First-principles data

| compound | case | theory | remark | lattice thermal conductivity suppression (1 − κL/κL,0) at 300 K [%] | additional thermal resistivity at 300 K [m K/kW] |
|---|---|---|---|---|---|
| 3C-SiC | fluorine replacing carbon, charge state +3, free-carrier scattering neglected, defect concentration 1 × 10²⁰ cm⁻³ | r2SCAN + T-matrix and Boltzmann transport | this method missed its lab check on dopants that give free carriers; the defect's scattering is probably a little low; rough, as a distortion around the defect is nearly unstable | 57 | 2.6 |